Formula & System & Functional & Mixing energy relative to isostructural Sb$_2$S$_3$ and Sb$_2$Se$_3$ sheets [meV atom⁻¹] \\
\hline
Sb4Se3S3 & sheet & LDA & 7.752 \\